{"formula": "tetragonal Fe2Co3Ni3", "sg": "#115", "xc": "revPBE", "magnetic moment [μ_B/atom]": 1.51}
{"formula": "tetragonal ordered Hf0.25Ti0.25Zr0.5O2", "sg": "#121", "case": "biaxially strained by +1.5% in the (001) plane", "xc": "r²SCAN", "volume per atom [Å3/atom]": 11.2}